First-principles data

Compound & Symmetry & System & Method & Remark & Total magnetic moment per cell [μ_B] & Maximum spin magnetic moment on a single atom [μ_B] \\
\hline
Ga$_{8}$TeSe$_{5}$S$_{2}$ & P1, no. 1 & P$_{S}$ center (site 1 of 2), sublattice concentration 1/4 & B1WC & doubtful & 0.500 & 0.102 \\